{"formula": "amorphous In-Zn-O with In:Zn = 2:1", "case": "O atom (bonded to 2 In and 2 Zn; 2.84 Å from the defect) at interstitial H (charge +1; as a hydroxyl; nearest metals Zn at 2.4 Å, In at 2.5 Å, In at 2.6 Å, In at 2.7 Å and Zn at 2.8 Å)", "xc": "LAK on r²SCAN geometries", "remark": "such values missed their lab check; a learned potential made the glass", "¹⁷O quadrupole coupling C_Q (eQV_zz/h) [MHz]": -1.45}
{"formula": "amorphous In-Ga-Zn oxide (In:Ga:Zn = 3:2:1)", "case": "O atom (bonded to 2 In, 1 Ga and 1 Zn; 3.97 Å from the defect) at interstitial H (charge -1; as a hydroxyl; nearest metals Ga at 2.4 Å, In at 2.5 Å, In at 2.8 Å, In at 3.0 Å and In at 3.6 Å)", "xc": "HSE06 on r²SCAN geometries", "remark": "such values missed their lab check; a learned potential made the glass; it may ionize in a larger cell; metals trap two of the electrons, and in HSE06 such forms are almost never as stable as charge +1", "¹⁷O quadrupole coupling C_Q (eQV_zz/h) [MHz]": -3.38}
{"formula": "a-In–Ga–Zn–O with cation ratio In:Ga:Zn = 3:1:1", "case": "O atom (bonded to 2 In, 1 Ga and 1 Zn; 3.78 Å from the defect) at an O vacancy with one H 2.8 Å away (charge -1; as H on metal; the missing O was bonded to 3 In; the metals nearest to the vacant site are In at 1.6 Å, In at 1.8 Å, In at 2.3 Å, In at 3.2 Å and Ga at 3.6 Å)", "xc": "r²SCAN", "remark": "such values missed their lab check; a learned potential made the glass; it may ionize in a larger cell; metals trap two of the electrons, and in HSE06 such forms are almost never as stable as charge +1", "¹⁷O quadrupole coupling C_Q (eQV_zz/h) [MHz]": 1.81, "quadrupole asymmetry parameter η": 0.51}
{"formula": "a-In–Ga–Zn–O with cation ratio In:Ga:Zn = 1:3:2", "case": "O atom (bonded to 2 Ga and 1 Zn; 3.02 Å from the defect) at an O vacancy (charge 0; the missing O was bonded to 1 Ga and 3 Zn; nearest metals Zn at 1.2 Å, Ga at 1.4 Å, Zn at 3.0 Å, Zn at 3.2 Å and Ga at 3.2 Å)", "xc": "r²SCAN", "remark": "such values missed their lab check; a learned potential made the glass; includes a lasting rearrangement of the glass", "¹⁷O quadrupole coupling C_Q (eQV_zz/h) [MHz]": 4.08, "quadrupole asymmetry parameter η": 0.65}
{"formula": "amorphous In-Ga-Zn oxide (In:Ga:Zn = 2:1:3)", "case": "O atom (bonded to 1 In, 1 Ga and 1 Zn; 2.83 Å from the defect) at an O vacancy holding two H (charge +2; as one H on metal and a hydroxyl; the missing O was bonded to 2 In and 2 Zn; nearest metals In at 2.1 Å, In at 2.2 Å, Zn at 2.6 Å, Zn at 3.1 Å and Zn at 3.2 Å)", "xc": "HSE06 on r²SCAN geometries", "remark": "such values missed their lab check; a learned potential made the glass", "¹⁷O quadrupole coupling C_Q (eQV_zz/h) [MHz]": 5.27}
{"formula": "amorphous In-Ga-Zn oxide (In:Ga:Zn = 2:1:1)", "case": "O atom (bonded to 1 In, 1 Ga and 1 Zn; 3.23 Å from the defect) at interstitial H (charge -1; as a hydroxyl; nearest metals In at 2.4 Å, Ga at 2.5 Å, In at 2.8 Å, In at 2.8 Å and In at 3.2 Å)", "xc": "HSE06 on r²SCAN geometries", "remark": "such values missed their lab check; a learned potential made the glass; it may ionize in a larger cell; metals trap two of the electrons, and in HSE06 such forms are almost never as stable as charge +1; includes a lasting rearrangement of the glass", "¹⁷O quadrupole coupling C_Q (eQV_zz/h) [MHz]": -5.55}
{"formula": "amorphous In-Ga-O with In:Ga = 1:5", "case": "O atom (bonded to 3 Ga; 3.67 Å from the defect) at an O vacancy (charge 0; the missing O was bonded to 2 In and 2 Ga; nearest metals Ga at 1.0 Å, Ga at 2.2 Å, In at 2.2 Å, In at 2.8 Å and Ga at 3.2 Å)", "xc": "r²SCAN", "remark": "such values missed their lab check; a learned potential made the glass", "¹⁷O quadrupole coupling C_Q (eQV_zz/h) [MHz]": 4.39, "quadrupole asymmetry parameter η": 0.69}
{"formula": "a-In–Ga–Zn–O with cation ratio In:Ga:Zn = 2:3:1", "case": "O atom (bonded to 2 In and 2 Ga; 2.83 Å from the defect) at an O vacancy holding one H (charge +1; as H on metal; the missing O was bonded to 1 In and 2 Ga; nearest metals Ga at 1.8 Å, In at 2.2 Å, Ga at 2.5 Å, Ga at 3.4 Å and Ga at 3.8 Å)", "xc": "HSE06 on r²SCAN geometries", "remark": "such values missed their lab check; a learned potential made the glass", "¹⁷O quadrupole coupling C_Q (eQV_zz/h) [MHz]": -3.42}
{"formula": "amorphous In-Zn-O with In:Zn = 1:2", "case": "O atom (bonded to 2 In and 2 Zn; 3.51 Å from the defect) at an O vacancy holding one H (charge -1; as H on metal; the missing O was bonded to 5 Zn; nearest metals Zn at 1.8 Å, Zn at 1.9 Å, Zn at 2.1 Å, Zn at 2.2 Å and Zn at 2.3 Å)", "xc": "r²SCAN", "remark": "such values missed their lab check; a learned potential made the glass; it may ionize in a larger cell; metals trap two of the electrons, and in HSE06 such forms are almost never as stable as charge +1", "¹⁷O quadrupole coupling C_Q (eQV_zz/h) [MHz]": -3.51, "quadrupole asymmetry parameter η": 0.39}
{"formula": "amorphous Ga-Zn oxide (Ga:Zn = 1:1)", "case": "O atom (bonded to 2 Ga and 1 Zn; 2.57 Å from the defect) at an O vacancy holding one H (charge +1; as H on metal; the missing O was bonded to 1 Ga and 3 Zn; nearest metals Zn at 1.9 Å, Zn at 1.9 Å, Ga at 2.0 Å, Zn at 2.4 Å and Zn at 3.7 Å)", "xc": "r²SCAN", "remark": "such values missed their lab check; a learned potential made the glass", "¹⁷O quadrupole coupling C_Q (eQV_zz/h) [MHz]": 4.91, "quadrupole asymmetry parameter η": 0.42}
{"formula": "amorphous In-Zn-O with In:Zn = 1:5", "case": "O atom (bonded to 4 Zn; 3.00 Å from the defect) at interstitial H (charge +1; as a hydroxyl; nearest metals Zn at 2.3 Å, Zn at 2.4 Å, Zn at 2.6 Å, Zn at 2.7 Å and Zn at 2.8 Å)", "xc": "HSE06 on r²SCAN geometries", "remark": "such values missed their lab check; a learned potential made the glass; includes a lasting rearrangement of the glass", "¹⁷O quadrupole coupling C_Q (eQV_zz/h) [MHz]": -2.14}
{"formula": "a-In–Ga–Zn–O with cation ratio In:Ga:Zn = 1:3:6", "case": "O atom (bonded to 1 Ga and 2 Zn; 3.43 Å from the defect) at interstitial H (charge -1; as H on metal; nearest metals Zn at 1.7 Å, Zn at 1.7 Å, Zn at 3.1 Å, Zn at 3.1 Å and Zn at 3.3 Å)", "xc": "HSE06 on r²SCAN geometries", "remark": "such values missed their lab check; a learned potential made the glass; usually not the lowest form at this charge", "¹⁷O quadrupole coupling C_Q (eQV_zz/h) [MHz]": 5.17}
{"formula": "amorphous Ga-Zn-O with Ga:Zn = 5:1", "case": "O atom (bonded to 2 Ga and 1 Zn at 1.83 to 2.11 Å), sample 3, generated by quenching, no defect introduced", "xc": "r²SCAN", "remark": "such values missed their lab check; a learned potential made the glass", "¹⁷O quadrupole coupling C_Q (eQV_zz/h) [MHz]": 4.68, "quadrupole asymmetry parameter η": 0.86}
{"formula": "a-In–Ga–Zn–O with cation ratio In:Ga:Zn = 1:4:1", "case": "O atom (bonded to 2 In and 1 Ga; 3.52 Å from the defect) at an O vacancy holding one H (charge -1; as H on metal; the missing O was bonded to 2 Ga and 1 Zn; nearest metals Ga at 1.5 Å, Ga at 1.5 Å, Zn at 2.1 Å, Zn at 3.5 Å and Zn at 3.6 Å)", "xc": "r²SCAN", "remark": "such values missed their lab check; a learned potential made the glass; metals trap two of the electrons, and in HSE06 such forms are almost never as stable as charge +1", "¹⁷O quadrupole coupling C_Q (eQV_zz/h) [MHz]": 5.54, "quadrupole asymmetry parameter η": 0.47}
{"formula": "a-In–Ga–Zn–O with cation ratio In:Ga:Zn = 4:1:1", "case": "O atom (bonded to 2 In, 1 Ga and 1 Zn; 3.25 Å from the defect) at interstitial H (charge +1; as a hydroxyl; nearest metals In at 2.7 Å, Zn at 2.7 Å, Zn at 2.8 Å, In at 2.8 Å and In at 2.9 Å)", "xc": "r²SCAN", "remark": "such values missed their lab check; a learned potential made the glass", "¹⁷O quadrupole coupling C_Q (eQV_zz/h) [MHz]": 2.88, "quadrupole asymmetry parameter η": 0.34}
{"formula": "a-In–Ga–Zn–O with cation ratio In:Ga:Zn = 1:2:1", "case": "O atom (bonded to 1 In and 2 Ga; 2.90 Å from the defect) at an O vacancy (charge +2; the missing O was bonded to 1 In and 3 Ga; nearest metals In at 2.0 Å, Ga at 2.3 Å, Ga at 2.3 Å, Ga at 2.6 Å and Ga at 3.4 Å)", "xc": "r²SCAN", "remark": "such values missed their lab check; a learned potential made the glass; includes a lasting rearrangement of the glass", "¹⁷O quadrupole coupling C_Q (eQV_zz/h) [MHz]": 5.03, "quadrupole asymmetry parameter η": 0.48}